{"compound": "rhombohedral ordered Zr₀.₂₅Ti₀.₇₅Te₂", "space_group": "R3̄m, No. 166", "method": "rVV10", "ΔEf [eV atom⁻¹]": -0.67}
{"compound": "orthorhombic La₃Pt₃Ni", "space_group": "Imm2, No. 44", "method": "r2SCAN", "ΔEf [eV atom⁻¹]": -1.03}
{"compound": "CoNiCuAl3", "space_group": "P4mm", "method": "HSE06", "remark": "doubtful: it includes the strain energy of another functional's geometry", "ΔEf [eV atom⁻¹]": -0.50}
{"compound": "tetragonal Sr₂MnPt₃Si₄", "space_group": "P4̄m2, No. 115", "method": "optB86b-vdW", "ΔEf [eV atom⁻¹]": -0.78}
{"compound": "monoclinic Y₂Fe₃RuAs₂P₂", "space_group": "C2, No. 5", "method": "HSE06", "ΔEf [eV atom⁻¹]": -0.59}
{"compound": "orthorhombic Sc₃Se₂S", "space_group": "Immm, No. 71", "method": "N12", "remark": "doubtful: it includes the strain energy of another functional's geometry", "ΔEf [eV atom⁻¹]": -1.58}
{"compound": "hexagonal CaLaRh₄In₂", "space_group": "P6̄m2, No. 187", "method": "PET-OMAD-S (machine-learned potential)", "ΔEf [eV atom⁻¹]": -0.43}
{"compound": "rhombohedral Rh₂ZnSn₄", "space_group": "R3̄m, No. 166", "method": "r2SCAN-L", "remark": "doubtful: it includes the strain energy of another functional's geometry", "ΔEf [eV atom⁻¹]": -0.28}
{"compound": "orthorhombic LaLuCr₂CSi₂", "space_group": "Cmcm, No. 63", "method": "r2SCAN", "ΔEf [eV atom⁻¹]": -0.41}
{"compound": "hexagonal ordered Ta₀.₁₂₅Nb₀.₈₇₅N", "space_group": "P6̄m2, No. 187", "method": "r2SCAN", "ΔEf [eV atom⁻¹]": -1.31}
{"compound": "cubic NaSrAs", "space_group": "F4̄3m, No. 216", "method": "HSE06", "ΔEf [eV atom⁻¹]": -0.96}
{"compound": "monoclinic Sr₂Pt₂In", "space_group": "C2/c, No. 15", "method": "AM05", "remark": "doubtful: it includes the strain energy of another functional's geometry", "ΔEf [eV atom⁻¹]": -0.79}
{"compound": "monoclinic ordered Mg₀.₅Hg₀.₅S", "space_group": "Cm, No. 8", "method": "PET-OMAD-S (machine-learned potential)", "ΔEf [eV atom⁻¹]": -0.78}
{"compound": "monoclinic Ni₄Au₂Sn₇", "space_group": "C2/m, No. 12", "method": "vdW-DF2", "remark": "doubtful: it includes the strain energy of another functional's geometry", "ΔEf [eV atom⁻¹]": 0.18}
{"compound": "rhombohedral AlGaPbBr₆", "space_group": "R3, No. 146", "method": "MACE-MPA-0+D3(BJ) (machine-learned potential)", "ΔEf [eV atom⁻¹]": -1.15}
{"compound": "monoclinic YSc₂Hf₃N₆", "space_group": "C2/m, No. 12", "method": "BEEF-vdW", "remark": "doubtful: it includes the strain energy of another functional's geometry", "ΔEf [eV atom⁻¹]": -1.80}
{"compound": "tetragonal Zr₂TiAu", "space_group": "P4/mmm, No. 123", "method": "r2SCAN", "ΔEf [eV atom⁻¹]": -0.31}
{"compound": "tetragonal InAu₂Sb", "space_group": "P4/mmm, No. 123", "method": "r2SCAN+SOC", "remark": "doubtful: it includes the strain energy of another functional's geometry", "ΔEf [eV atom⁻¹]": -0.12}
{"compound": "tetragonal V₅Rh₄Pd", "space_group": "P4/mmm, No. 123", "method": "PBEsol", "ΔEf [eV atom⁻¹]": -0.35}
{"compound": "Ca2ScBiO6", "space_group": "P21/c", "method": "r2SCAN", "ΔEf [eV atom⁻¹]": -2.69}
{"compound": "monoclinic Rb₂AsSnH", "space_group": "P2₁/m, No. 11", "method": "PET-OMat-S (machine-learned potential)", "ΔEf [eV atom⁻¹]": -0.32}
{"compound": "hexagonal Co₆Ge₂Si", "space_group": "P6̄2m, No. 189", "method": "HSE06", "remark": "doubtful: the cell isn't fully relaxed", "ΔEf [eV atom⁻¹]": -0.13}
{"compound": "monoclinic CuBiO₃", "space_group": "P2₁/c, No. 14", "method": "PBEsol", "ΔEf [eV atom⁻¹]": -0.86}
{"compound": "Sr4Mg4Ga3Sn", "space_group": "Pm", "method": "LAK", "remark": "doubtful: it includes the strain energy of another functional's geometry", "ΔEf [eV atom⁻¹]": -0.36}
{"compound": "Y2Cu2Ga", "space_group": "Immm", "method": "HSE06", "remark": "doubtful: it includes the strain energy of another functional's geometry", "ΔEf [eV atom⁻¹]": -0.42}
{"compound": "rhombohedral ScPd₄Ga₂Al", "space_group": "R3̄m, No. 166", "method": "HSE06", "remark": "doubtful: it includes the strain energy of another functional's geometry", "ΔEf [eV atom⁻¹]": -0.97}
{"compound": "monoclinic Mo₃PtSe₂S₂Te₄", "space_group": "Cm, No. 8", "method": "PET-MAD-S 1.6 (machine-learned potential)", "ΔEf [eV atom⁻¹]": -0.53}
{"compound": "trigonal Fe₃Co₂Ni₃", "space_group": "P3m1, No. 156", "method": "PBEsol", "ΔEf [eV atom⁻¹]": 0.03}
{"compound": "monoclinic Rb₃LuF₆", "space_group": "C2/m, No. 12", "method": "HSE06", "ΔEf [eV atom⁻¹]": -3.42}
{"compound": "hexagonal TaAs", "space_group": "P6₃/mmc, No. 194", "method": "LDA", "remark": "doubtful: it includes the strain energy of another functional's geometry", "ΔEf [eV atom⁻¹]": -0.53}
{"compound": "tetragonal ordered Ta₀.₆₂₅Nb₀.₃₇₅", "space_group": "P4/mmm, No. 123", "method": "BEEF-vdW", "remark": "doubtful: it includes the strain energy of another functional's geometry", "ΔEf [eV atom⁻¹]": 0.00}
{"compound": "Sc6GeTe3S2", "space_group": "C2", "method": "r2SCAN+SOC", "remark": "doubtful: it includes the strain energy of another functional's geometry", "ΔEf [eV atom⁻¹]": -1.52}